Calculated properties

Formula	Space group	Case	Functional	Cell volume per atom [Å3/atom]
SiGe	R-3m	-1% biaxial strain in the (11-20) plane	MACE-MPA-0 (machine-learned potential)	21.5
LiAgSnNi3O8	R3m	-	PET-OMat-S (machine-learned potential)	11.4